DFT results

## CaCr2F10 (space group C2)
HSE06 hybrid DFT results
sizes of the largest moments within atomic spheres (Cr): 1.57 μB

## BaTi<sub>10</sub>S<sub>16</sub> (barium titanium sulfide) (space group P-1)
HSE06 hybrid DFT results
sizes of the largest moments within atomic spheres (Ti): 0.65 μB